Q: What does PBEsol+DMFT give for La$_{2}$Ni$_{2}$O$_{5}$ (Pbam)?
A: The largest local d moment surviving at long times in the paramagnet is 1.758 μB and the largest instantaneous d-shell magnetic moment is 1.835 μB.

Q: What does PBEsol+DMFT give for CoNiW2P4 (P-3m1) (+3% shear strain between [0001] and [1-100])?
A: The largest local d moment surviving at long times in the paramagnet is 0.089 μB, the largest instantaneous d-shell magnetic moment is 1.309 μB and the quasiparticle mass enhancement is 1.119.